DFT results

When brookite TiO2 with 4 Ti replaced by Te in a cell of 8 formula units (single SQS, zero stress, space group P1) is calculated with r2SCAN+rVV10 (remark: not checked against measurements; the brookite cell's phonons weren't tested), the avg. bond distance for Te is 1.975 Å, the effective coordination number (ECoN) of Te is 3.9, the avg. bond distance for Ti is 1.936 Å and the effective coordination number (ECoN) of Ti is 5.4.
When TiO2 in the anatase structure with Ti-site substitution of 3 Te per 8 f.u. (single SQS, zero stress, space group P1) is calculated with r2SCAN+rVV10 (remark: not checked against measurements; the anatase cell is partly reconstructed), the avg. bond distance for Te is 1.965 Å, the effective coordination number (ECoN) of Te is 3.5, the avg. bond distance for Ti is 1.900 Å and the effective coordination number (ECoN) of Ti is 4.8.